Calculated properties

## amorphous WO3 with 4.1 OH/nm² (model of the native oxide on W), (dimethylamino)trimethylsilane adsorbed, 1.46 nm² cell
r2SCAN+rVV10 results
remark: one patch of a glass that a learned potential made
shortest distance from the molecule's N to the surface's W: 2.44 Å
elongation of the molecule's most stretched Si-N bond on adsorption: 6 %
net Bader charge of the adsorbed molecule: 0.18 e